According to GGA-PBE, Al3Ga2P3As2 (space group R3m) has a harmonic average of the effective mass of holes over crystal directions of 0.231 m_e.